Calculations on Ga3Al3Sb5As (P3m1) with HSE (remark: doubtful: it includes the strain energy of another functional's geometry) yield a ΔEf of -0.3 eV/atom.
Calculations on CdSn4Te5 (I4/mmm) with r²SCAN yield a ΔEf of -0.3 eV/atom.